Calculated properties

crystal & system & functional & remark & Cl-Ga distance in the product between the atoms that were meant to bond [Å] \\
\hline
GaF3(01-12) at its fivefold site & ligand transfer F* + NbCl5 → Cl* + NbFCl4, which hands Cl to a top Ga atom (originally bonded to 5 F), 2.01 nm² cell & r2SCAN+rVV10 & the ligand ends on another atom & 3.87 \\